Computed values

According to HSEsol, CaHgI2(11-20) surface [R-3m] (6.6 Å film) has a calculated min. direct gap of 4.122 eV.

At the DFT-r2SCAN level, a cobalt dopant on a nickel site (site 1 of 5) in MoMnNi14 [P4/mmm] (1 in 28) shows a unit cell dimension a of 4.986 angstrom, a c lattice constant of 7.072 angstrom, a mean dopant–neighbour distance over the 12 closest atoms of 2.472 angstrom and a per-atom volume change ΔV/V0 of 0.075 %.

At the LAK level, neutral nitrogen in an interstitial position in MnPt5P [P4/mmm] (28-atom cell, from the pure elements) (remark: doubtful: it includes the strain energy of another functional's geometry) shows an energy of formation of 3.18 eV.

According to DFT-PBEsol, a neutral Sr vacancy (10-fold site) in Sr4Au2N [I4/mmm] (35-atom cell, from the pure elements) has an energy of formation of 1.87 eV.

According to r²SCAN+rVV10, an arsenic dopant on a tellurium site (site 2 of 3) in Mg3Cd2ZnTe6 [P-4m2] (1 in 24) (remark: doubtful) has a total magnetic moment per cell of 0.955 μB and a maximum spin magnetic moment on a single atom of 0.253 μB.

At the DFT (LDA) level, an antimony dopant on a molybdenum site (site 2 of 2) in beta-magnesium molybdate (1 in 4) shows a total magnetic moment per cell of 1 μB and a maximum spin magnetic moment on a single atom of 0.247 μB.

At the DFT-PBEsol level, MgZr2Pt [P4mm] shows a density of states N(E) averaged over approximately EF ± 0.2 eV of 0.510 states/eV per atom, a Fermi velocity averaged over the Fermi surface of 4.875 10⁵ m/s, a Voigt–Reuss–Hill shear modulus of 48.40 GPa, an E_VRH of 124.8 GPa, an elastic tensor component C11 of 165.0 GPa and an elastic tensor component C12 of 79.64 GPa.

According to DFT-HSE06, Sn substituting for Bi in BaBi2Al2O7 [R32] (1 in 8) has a unit cell dimension a of 5.527 angstrom, a c lattice constant of 24.25 angstrom, a mean dopant–neighbour distance over the 3 closest atoms of 1.964 angstrom and a per-atom volume change ΔV/V0 of 0.024 %.

At the PET-OMat-S+D3(BJ) (machine-learned potential) level, CsRbNiBi2 [Cmcm] shows a bulk modulus B0 of 17 GPa.

At the DFT-r2SCAN level, ZrPd2Au [I4/mmm] shows a density of states N(E) averaged over approximately EF ± 0.4 eV of 0.326 states/eV per atom.

At the vdW-DF-cx level, Li3AgPb4Te4F4 [I-42m] (remark: doubtful: it includes the strain energy of another functional's geometry) shows an energy relative to the composition-weighted average of AgPbTeF and LiPbTeF in their P4/nmm forms of -0.865 meV/atom.

At the DFT-HSE06 level, a neutral arsenic monovacancy in Ca6NiAs2 [P-62m] (27-atom cell, from the pure elements) (remark: doubtful: it includes the strain energy of another functional's geometry) shows an energy of formation of 3.43 eV.

At the DFT-PBEsol level, a neutral copper monovacancy in CuGaSiSe4 [I-4] (35-atom cell, from the pure elements) shows an energy of formation of 0.87 eV.

According to r²SCAN+D3(BJ)-ATM, the (010) surface of CaYO2Cl [C2/m] (5.9 Å film) has a surface energy of 0.96 J/m^2.

According to optPBE-vdW, CrCl2I [Cmcm] (remark: not the ground state) has a net magnetization of 0.75 Bohr magnetons per atom.

According to DFT-PBEsol, Sr2Ag2PBi [P3m1] has a density of states N(E) averaged over approximately EF ± 0.4 eV of 0.140 states/eV per atom.